Within r2SCAN+rVV10, a free-standing (-111) film of 6 cation layers cut from monoclinic (P21/c) Hf0.5Zr0.5O2 (Hf and Zr in alternate planes, bare, doped with 2 Ga for Hf and 1 O vacancy per 44 Å² cell, dopants in the middle layers) (remark: not checked against measurements) is found to have an E$_{sol}$(Ga) per Ga, β-Ga$_{2}$O$_{3}$ absorbed, monoclinic HfO$_{2}$ expelled of 1.320 eV per Ga and an absolute change on doping in the vacuum-level difference between the two faces of 0.13 eV.